{"formula": "RbAg6Cl12", "sg": "R-3", "xc": "r2SCAN+rVV10", "net magnetic moment μ [μB per atom]": 0.0}
{"formula": "trigonal CaRhTeO₆", "sg": "P312, no. 149", "xc": "r2SCAN", "remark": "the magnetic order is undecided", "net magnetic moment μ [μB per atom]": 0.1}
{"formula": "WB6O12", "sg": "R-3", "xc": "r2SCAN", "net magnetic moment μ [μB per atom]": 0.0}
{"formula": "trigonal silver indium oxide (Ag₈In₃O₆)", "sg": "P-3, no. 147", "xc": "r2SCAN", "net magnetic moment μ [μB per atom]": 0.0}
{"formula": "rhombohedral Ni-Cu-Al compound NiCu₂Al₃", "sg": "R-3m, no. 166", "xc": "r2SCAN", "net magnetic moment μ [μB per atom]": 0.0}
{"formula": "orthorhombic radium strontium tungsten oxide (RaSrWO₅)", "sg": "Pnma, no. 62", "xc": "r2SCAN", "net magnetic moment μ [μB per atom]": 0.0}
{"formula": "tetragonal rubidium niobium oxide (Rb₃Nb₈O₁₂)", "sg": "P4mm, no. 99", "xc": "r2SCAN", "remark": "the magnetic order is undecided", "net magnetic moment μ [μB per atom]": 0.0}
{"formula": "LiLa2TaO6", "sg": "P21/c", "xc": "HSE06", "net magnetic moment μ [μB per atom]": 0.0}
{"formula": "monoclinic barium niobium oxide (Ba₅Nb₅O₁₄)", "sg": "P2/m, no. 10", "xc": "r2SCAN", "remark": "the magnetic order is undecided", "net magnetic moment μ [μB per atom]": 0.0}
{"formula": "tetragonal barium scandium oxide (BaSc₂O)", "sg": "P-4m2, no. 115", "xc": "r2SCAN", "net magnetic moment μ [μB per atom]": 0.0}
{"formula": "cubic La₄ON₃", "sg": "Pm-3m, no. 221", "xc": "r2SCAN", "net magnetic moment μ [μB per atom]": 0.0}
{"formula": "rhombohedral lutetium indium fluoride (LuInF₆)", "sg": "R-3, no. 148", "xc": "r2SCAN", "net magnetic moment μ [μB per atom]": 0.0}
{"formula": "CuAl(PO4)F", "sg": "P-1", "xc": "r2SCAN", "net magnetic moment μ [μB per atom]": 0.0}
{"formula": "monoclinic WO₂", "sg": "P2₁/c, no. 14", "xc": "r2SCAN", "net magnetic moment μ [μB per atom]": 0.0}
{"formula": "orthorhombic La₃CSb", "sg": "Pnma, no. 62", "xc": "r2SCAN", "net magnetic moment μ [μB per atom]": 0.0}
{"formula": "cubic scandium zirconium nitride (Sc₃ZrN₃)", "sg": "I-43m, no. 217", "xc": "r2SCAN", "net magnetic moment μ [μB per atom]": 0.0}